Relaxed structures from a DFT study of the reaction CH3CH(CH3)OH* → CH3CH(CH3)O* + H* on Ir(111) precovered with 2.9 PF3 per nm²

They can include metastable forms and reference structures, such as a clean host or a free molecule. Learned potentials proposed many of the starting structures, and made any amorphous part.

A slab (F9Ir96P3), relaxed in rev-vdW-DF2 with the first 64 atoms held:
108
Lattice="10.9144 0 0 -5.4572 9.4522 0 0 0 30" pbc="T T F"
Ir 1.364 0.788 6
Ir 4.093 0.788 6
Ir 6.822 0.788 6
Ir 9.55 0.788 6
Ir 0 3.151 6
Ir 2.729 3.151 6
Ir 5.457 3.151 6
Ir 8.186 3.151 6
Ir -1.364 5.514 6
Ir 1.364 5.514 6
Ir 4.093 5.514 6
Ir 6.822 5.514 6
Ir -2.729 7.877 6
Ir 0 7.877 6
Ir 2.729 7.877 6
Ir 5.457 7.877 6
Ir 0 0 8.228
Ir 2.729 0 8.228
Ir 5.457 0 8.228
Ir 8.186 0 8.228
Ir -1.364 2.363 8.228
Ir 1.364 2.363 8.228
Ir 4.093 2.363 8.228
Ir 6.822 2.363 8.228
Ir -2.729 4.726 8.228
Ir 0 4.726 8.228
Ir 2.729 4.726 8.228
Ir 5.457 4.726 8.228
Ir -4.093 7.089 8.228
Ir -1.364 7.089 8.228
Ir 1.364 7.089 8.228
Ir 4.093 7.089 8.228
Ir 0 1.575 10.456
Ir 2.729 1.575 10.456
Ir 5.457 1.575 10.456
Ir 8.186 1.575 10.456
Ir -1.364 3.938 10.456
Ir 1.364 3.938 10.456
Ir 4.093 3.938 10.456
Ir 6.822 3.938 10.456
Ir -2.729 6.301 10.456
Ir 0 6.301 10.456
Ir 2.729 6.301 10.456
Ir 5.457 6.301 10.456
Ir -4.093 8.665 10.456
Ir -1.364 8.665 10.456
Ir 1.364 8.665 10.456
Ir 4.093 8.665 10.456
Ir 1.364 0.788 12.684
Ir 4.093 0.788 12.684
Ir 6.822 0.788 12.684
Ir 9.55 0.788 12.684
Ir 0 3.151 12.684
Ir 2.729 3.151 12.684
Ir 5.457 3.151 12.684
Ir 8.186 3.151 12.684
Ir -1.364 5.514 12.684
Ir 1.364 5.514 12.684
Ir 4.093 5.514 12.684
Ir 6.822 5.514 12.684
Ir -2.729 7.877 12.684
Ir 0 7.877 12.684
Ir 2.729 7.877 12.684
Ir 5.457 7.877 12.684
Ir 0.002 0.009 14.913
Ir 2.733 0.006 14.887
Ir 5.466 0.011 14.914
Ir -1.354 2.351 14.912
Ir 1.362 2.357 14.916
Ir 4.102 2.358 14.916
Ir 6.816 2.351 14.914
Ir 0.014 4.719 14.888
Ir 2.733 4.731 14.916
Ir 5.455 4.719 14.887
Ir 8.189 4.713 14.897
Ir -1.351 7.093 14.897
Ir 1.379 7.085 14.913
Ir 4.086 7.083 14.912
Ir 6.816 7.092 14.899
Ir 2.735 9.449 14.886
Ir 2.746 1.558 17.068
Ir 8.204 1.562 17.069
Ir 1.361 3.938 17.068
Ir 4.113 3.937 17.068
Ir -1.363 3.954 17.068
Ir 6.836 3.954 17.074
Ir -2.713 6.292 17.075
Ir -0.011 6.292 17.073
Ir 5.497 6.293 17.069
Ir -4.066 8.636 17.073
Ir -1.371 8.643 17.069
Ir 1.381 8.66 17.069
Ir 4.095 8.66 17.071
Ir 0.015 1.566 17.304
Ir 5.473 1.568 17.303
Ir 2.741 6.293 17.303
P 0.022 1.564 19.458
P 5.473 1.569 19.458
P 2.741 6.29 19.458
F 4.808 0.373 20.227
F 10.271 0.365 20.226
F 1.396 1.581 20.221
F 6.846 1.591 20.224
F -0.676 2.739 20.232
F 4.772 2.747 20.227
F 2.084 5.085 20.223
F 4.11 6.323 20.227
F 2.026 7.459 20.227
